According to r²SCAN, Pt<sub>2</sub>Ni<sub>2</sub>Cu<sub>3</sub>Ru (I4mm, #107) (remark: doubtful) has an average volume per atom of 12.7 Å³/atom.
At the r²SCAN level, La<sub>2</sub>Ni<sub>3</sub>Si<sub>2</sub> (001) (C2/m, #12) (17.8 Å film) shows a work function Φ of 3.65 eV.
According to SevenNet-l3i5 (machine-learned potential), SrCe2Au6Ge6 (Fmmm) has a frequency of the highest optical mode at Γ in the computed cell of 214.6 1/cm.
According to PBEsol, MnCoZn<sub>2</sub> (100) (I4/mmm, #139) (7.3 Å film) has a work function Φ of 4.42 eV.
At the HSE06 level, Ca4Al6O13 (I-43m) shows a theoretical widest band gap in the vicinity of the Fermi level of 5.564 eV and a theoretical HOMO-LUMO gap of 5.564 eV.
According to TASK, a neutral Ir-on-Si antisite in TaIrSi (Pnma) (24-atom cell) has a density of electronic states g(E) within roughly 0.4 eV on either side of the Fermi level of 0.328 states/eV per atom.
According to PBEsol, SrPt<sub>2</sub>Zn<sub>4</sub> (P4<sub>2</sub>/mnm, #136) has a formation energy per atom of -0.55 eV per atom.
At the HSE12 level, the point defect Bi<sub>As</sub> in WZ GaAs (1 in 24) shows a theoretical widest band gap in the vicinity of the Fermi level of 1.569 eV and a theoretical HOMO-LUMO gap of 1.569 eV. Measurements on GaAs (phase not stated) find a band gap of 1.43 eV (low-temperature grown).
According to HSE06, the point defect Nb<sub>Ta</sub> in MgTaRh<sub>2</sub> (P4/mmm, #123) (1 in 8) has an energy of substitution of -0.31 eV.
At the HSE06 level, the point defect O<sub>i</sub><sup>×</sup> in BaCu (R-3m, #166) (28-atom cell, Ba-rich) (remark: doubtful: it includes the strain energy of another functional's geometry) shows an E<sub>form</sub> of -4.41 eV.
At the HSE06 level, HfAgZn (I4mm, #107) (remark: doubtful: it includes the strain energy of another functional's geometry) shows a formation energy per atom of -0.02 eV per atom.
At the HSE06 level, AgCu<sub>2</sub>AuSn<sub>2</sub> (C2/c, #15) shows a density of electronic states g(E) within roughly 0.4 eV on either side of the Fermi level of 0.284 states/eV per atom.